Calculated properties

We ran r²SCAN on the Cd_{Al} defect in cubic Ga7AlAs8 (F-43m) (an ordered alloy) and found that its Bader charge of the Cd atom in charge state -1 is 0.51 e.
We ran r²SCAN on the Cd_{In} defect in wurtzite indium mononitride (P6_3mc) and found that its Bader charge of the Cd atom in charge state -1 is 0.99 e.